{"compound": "Zr2Be2Zn", "space_group": "Cmmm", "method": "r2SCAN", "mean Bader basin volume (Zr) [Å³]": 16.2, "mean Bader basin volume (Be) [Å³]": 8.7, "mean Bader basin volume (Zn) [Å³]": 21.1}